Computed values

We ran sX-LDA on neutral oxygen in an interstitial position (O_{i}) in Ba3InS4Cl (space group I4/mcm) (supercell of 36 atoms) and found that its calculated largest gap near EF is 3.468 eV and its calculated gap between the highest occupied and lowest unoccupied levels is 3.468 eV.
We ran LAK on gallium on the indium site (Ga_{In}) (site 2 of 2) in Mg12RhIn3 (space group P4/mmm) (1 of 6 replaced) and found that its near-Fermi-level density of states (DOS, window half-width ≈ 0.4 eV) is 0.403 states/eV per atom.
When a neutral vacancy on the yttrium sublattice (V_{Y}) in YAuSi (space group P63mc) (supercell of 24 atoms) is calculated with DFT (PBEsol), the near-Fermi-level density of states (DOS, window half-width ≈ 0.4 eV) is 0.399 states/eV per atom.
When TiTaO4 (space group P21/c) is calculated with DFT (r2SCAN), the magnetic moment per atom is 0.2 Bohr magnetons per atom.
When CoCu3 (space group C2/m) is calculated with DFT (PBEsol) (remark: without LO-TO splitting), the highest Γ-point phonon frequency is 282 cm^-1.
We ran DFT (r2SCAN) on gold on the aluminum site (Au_{Al}) in Ta4AlC3 MAX phase (16.7% Au-doped) and found that its near-Fermi-level density of states (DOS, window half-width ≈ 0.4 eV) is 0.252 states/eV per atom.
When the YIrZn(100) surface (space group Cmcm) (8.3 Å thick film) is calculated with DFT (PBEsol), the surface formation energy is 1.6 J m⁻².
We ran DFT (r2SCAN) on Ti4PdS8 (space group C2/m) and found that its unit cell dimension a is 11.80 Å, its b-axis length is 6.877 Å and its length of lattice vector c is 8.288 Å.
When a neutral vacancy on the molybdenum sublattice (V_{Mo}) (site 2 of 2) in Mo2Ir3Rh3 (space group P-6m2) (supercell of 24 atoms) is calculated with HISS, the near-Fermi-level density of states (DOS, window half-width ≈ 0.4 eV) is 0.440 states/eV per atom.
When marcasite-type NiSe2 (space group Pnnm) is calculated with TM, the near-Fermi-level density of states (DOS, window half-width ≈ 0.4 eV) is 0.669 states/eV per atom.
When the Sr2MnTeO6(100) surface (space group I4/m) (8.4 Å thick film) is calculated with HISS (remark: not the ground state), the largest single-site spin moment (m_max) is 3.487 Bohr magnetons.
We ran DFT-LDA on the (100) surface of MgMnCu2S4 (space group I-42m) (10.6 Å film) and found that its near-Fermi-level density of states (DOS, window half-width ≈ 0.2 eV) is 0.295 states/eV per atom, its spin polarization P close to the Fermi level is 99.72 % and its largest single-site spin moment (m_max) is 3.967 Bohr magnetons.
When the NbIrCuAl(110) surface (space group F-43m) (6.5 Å thick film) is calculated with N12-SX, the calculated Eg is 0.0 eV.
We ran PET-OMAD-S (machine-learned potential) on Cd2Hg2Zn4Se7S (space group Pm) and found that its volume per atom is 25 Å³/atom.
We ran GFN1-xTB (tight binding) on Sb substituting for Si (site 3 of 10) in Si5C (space group Cm) (1 in 30) and found that its near-Fermi-level density of states (DOS, window half-width ≈ 0.4 eV) is 0.230 states/eV per atom.
When neutral selenium on the platinum site (Se_{Pt}) in a sheet of HfSnPtSe6 (supercell of 36 atoms) is calculated with DFT (PBEsol), the conduction band minimum below the vacuum level is 5.0 eV.
We ran HSE12s on sulfur on the oxygen site (S_{O}) (1-fold site) in a sheet of ZrW2O8 (1 of 24 replaced) (remark: doubtful) and found that its VBM depth below vacuum is 8.8 eV.
When YNi3Si2 (space group P6/mmm) is calculated with DFT (PBEsol), the near-Fermi-level density of states (DOS, window half-width ≈ 0.4 eV) is 0.654 states/eV per atom, the polycrystalline shear modulus in the Voigt-Reuss-Hill approximation is 82.33 GPa, the Hill Young's modulus EH is 212.2 GPa, the elastic tensor component C11 is 245.0 GPa, the elastic tensor component C12 is 104.3 GPa and the elastic tensor component C13 is 123.8 GPa.
We ran DFT (r2SCAN) on a neutral Al vacancy (site 3 of 5) in Ga3Al5P4As4 (space group R3m) (48-atom cell, from the pure elements) and found that its E_form is 5.3 eV.
When a neutral vacancy on the zinc sublattice (V_{Zn}) (site 2 of 2) in CdZnO2 (space group R3m) (supercell of 32 atoms) is calculated with N12, the calculated largest gap near EF is 0.336 eV and the calculated gap between the highest occupied and lowest unoccupied levels is 0.000 eV.
We ran DFT (r2SCAN) on BaPdO3 (space group C2/m) (remark: doubtful) and found that its hole eff. mass (directional harmonic avg.) is 2.420 m_0.
We ran DFT (r2SCAN) on vanadium on the manganese site in Mn2Fe2Co (space group I4/mmm) (1 of 10 replaced) (remark: doubtful) and found that its near-Fermi-level density of states (DOS, window half-width ≈ 0.4 eV) is 0.493 states/eV per atom, its spin polarization P close to the Fermi level is 27.31 %, its net spin magnetic moment per cell is 47.95 Bohr magnetons and its largest single-site spin moment (m_max) is 3.201 Bohr magnetons.
We ran r2SCAN+SOC on the Sc8Te(10-10) surface (space group P-62m) (14.5 Å thick film) and found that its calculated Eg is 0.0 eV.
When the Ni6SnTe2(100) surface (space group I4mm) (7.5 Å thick film) is calculated with mBEEF, the vacuum work function is 4.7 eV.
When the Fr2WBr6(111) surface (space group Fm-3m) (18.5 Å thick film) is calculated with DFT (PBEsol), the vacuum work function is 4.0 eV.
We ran mBEEF on a (0001) film of Fe2Al (film thickness ~10 Å, {111}-oriented with respect to the parent cubic axes, Co in place of the outermost Fe) and found that its vacuum work function is 4.2 eV.
When CaMgYZn (space group F-43m) is calculated with DFT (PBEsol), the volume per atom is 25 Å³/atom.
When a sheet of UNI (space group P4/nmm) (1L) is calculated with r2SCAN+D3(BJ), the cleavage energy is 0.3 J m⁻².
We ran DFT (r2SCAN) on Ba2AuCu (space group Amm2) and found that its unit cell dimension a is 4.655 Å, its b-axis length is 4.620 Å, its length of lattice vector c is 12.35 Å, its density ρ is 6.690 g/cm3, its avg. NN distance rNN is 3.036 Å and its min. internuclear distance is 2.730 Å.
When lead on the titanium site (Pb_{Ti}) in anti-CdI2-type Ti2O (1 of 18 replaced) is calculated with TM (remark: doubtful: it includes the strain energy of another functional's geometry), the substitution energy E_sub is 3.3 eV.
We ran DFT (r2SCAN) on the Cs3RbNa2As2(11-20) surface (space group P3m1) (10.8 Å thick film) and found that its calculated Eg is 0.4 eV.
We ran MS1 on Sc5Si3 (space group P63/mcm) and found that its near-Fermi-level density of states (DOS, window half-width ≈ 0.4 eV) is 0.570 states/eV per atom.